Computed values

## strontium antimonide SrSb2 [P21/m]
r²SCAN+rVV10 results
avg. Bader charge (Sr): 1.38 e
avg. Bader charge (Sb): -0.69 e

## Cu2ZnSnSe3S [Cm]
r2SCAN meta-GGA results
avg. Bader charge (Cu): 0.45 e
avg. Bader charge (Zn): 0.84 e
avg. Bader charge (Sn): 1.29 e
avg. Bader charge (Se): -0.72 e
avg. Bader charge (S): -0.88 e

## lanthanum ytterbium hydride La2YbH8 [Immm]
r2SCAN meta-GGA results
avg. Bader charge (La): 1.81 e
avg. Bader charge (Yb): 1.59 e
avg. Bader charge (H): -0.65 e

## Hf2Hg intermetallic [I4/mmm]
r2SCAN meta-GGA results
avg. Bader charge (Hg): -1.35 e